Simulation summary

CC(C)O adsorbed on Ru(10-15) by rev-vdW-DF2 -> Bader net charge Q_ads -1.43 e, adsorption-induced work function shift Δφ for a surface area of 1.35 nm² per adsorbate 0.17 eV, ω_max of the adsorbate (harmonic) 1166 1/cm
CH3/Mo(110), clean surface, coverage 0.89 per nm², intact by r2SCAN+rVV10 -> sum of the net atomic Bader charges over the adsorbate -0.55 e, Δφ upon adsorption -0.28 eV, magnitude of the net Hirshfeld spin moment on the adsorbate 0.00 μB